| Compound | Symmetry | Case | Theory | Remark | Result | observed |
|---|---|---|---|---|---|---|
| rhombohedral NiLa2MnO6 | - | - | DFT (r2SCAN) | - | elastic constant C44 84.31 GPa; largest spin moment on one atom 2.770 μB; Poisson's ratio (Hill average) 0.317; longitudinal speed of sound in a polycrystal 6.360 km/s; transverse speed of sound in a polycrystal 3.290 km/s; elastic Debye temperature 485.1 K | NiLa2MnO6 (double perovskite): ordered moment 3 μB (ceramic, for Mn, neutron diffraction) |
| CaAl2Sb | P4/mmm | on the lattice of CaIn2Sb | optPBE-vdW | doubtful | mean Fermi velocity 6.673 10⁵ m/s | - |
| intermetallic Hf4Fe3Rh | #123 | - | DFT-PBEsol | - | bulk modulus 185 GPa | - |
| Al2CF2 | #166 | - | SevenNet-l3i5+D3(BJ) (machine-learned potential) | doubtful: it relaxed to a cell whose proportions differ from the given one's by over 8% | energy of formation -1.69 eV per atom | - |
| Cu2SiTe3 | #44 | under an applied pressure of 2 GPa | optB86b-vdW | - | density of states within about 0.2 eV of the Fermi level 0.125 states/eV per atom | - |
| BiSe2 (bismuth diselenide) | #12 | (001) in-plane biaxial strain of -0.75% | rev-vdW-DF2 | - | hole mass (harmonic mean over directions) 0.219 m_e; energy relative to the unstrained cell 1.004 meV/atom; mean in-plane stress, positive in tension -0.750 GPa | - |
| intermetallic AgRu2Al3In | #38 | (001) biaxial strain, ε_∥ = +3.6%, ε_⊥ = 0 | r²SCAN+SOC | - | density of states within about 0.4 eV of the Fermi level 0.403 states/eV per atom | - |
| intermetallic Y3Cu2Au | #123 | - | DFT (LDA) | doubtful: it includes the strain energy of another functional's geometry | energy of formation -0.44 eV per atom | - |